DFT results

rock-salt zirconium(III) nitride (space group #225); GGA-PBEsol; density of states within about 0.4 eV of the Fermi level: 0.314 states/eV per atom
FeAg3C6N6 (space group P-31m), P substituting for C, 1 in 12; vdW-DF2 (remark: doubtful: it includes the strain energy of another functional's geometry); substitution energy: -0.03 eV
ordered AgGaTe<sub>0.25</sub>S<sub>0.25</sub>Se<sub>1.5</sub> (space group #1); MGGAC; density of states within about 0.4 eV of the Fermi level: 0.124 states/eV per atom
Ir<sub>8</sub>Al(001) slab (space group #139), d<sub>slab</sub> = 5.8 Å; PET-OMat-S (machine-learned potential); surface energy: 2.64 J/m²
Mg<sub>2</sub>Rh(110) slab (space group #63), d<sub>slab</sub> = 12.4 Å; GGA-PBEsol; density of states within about 0.2 eV of the Fermi level: 0.402 states/eV per atom
PdGa<sub>3</sub>Sn (space group #11); HSE (remark: doubtful: it includes the strain energy of another functional's geometry); formation energy: -0.28 eV per atom
SnGe6Si (space group I-4), Pb substituting for Ge (site 2 of 3), 1 in 24; SevenNet-l3i5 (machine-learned potential); substitution energy: 0.94 eV
Pd4Pt2Ge3 (space group Amm2); HSE; formation energy: -0.70 eV per atom